Simulation summary

Compound	Symmetry	System	Functional	Density of electronic states g(E) within roughly 0.4 eV on either side of the Fermi level [states/eV per atom]	Degree of spin polarisation around EF [%]	Cell spin magnetic moment [μ_B]	Highest spin magnetic moment among all atomic sites [μ_B]
CoPt9Cu2 intermetallic	#123	neutral V_Pt defect (site 3 of 4), 48-atom host supercell	PBEsol	1.038	-20.30	10.67	1.975